* BaBe2N2 (I4/mcm): r²SCAN calculated electronic band gap 1.6 eV
* NaYO2 (R-3m): r²SCAN calculated density 4.33 g/cc, energy of cohesion 5.76 eV/atom
* Zn3Te2Se (P3m1): r²SCAN+rVV10 mean atomic volume 26 Å^3/atom
* alpha-CdSO4 (Pmn21): r²SCAN+rVV10 E$_{ST}$ (hole) 0.82 eV, self-trapped hole level depth 2.14 eV